Calculated properties

aqueous-phase [Y(C3H2O4)(OH)(H2O)4], pentagonal bipyramidal, singlet, ligand bound by 2 carboxyl O; ligand, in any protonation state: malonate by B3LYP-D4/C-PCM with 12 explicit outer waters → average distance from yttrium to the coordinated carboxyl oxygen 2.318 Å, average Y–OH bond length 2.260 Å, average yttrium–water bond length 2.397 Å, number of solute–H···OH₂ hydrogen bonds to the outer waters 8, number of hydrogen bonds accepted from outer-sphere water molecules 6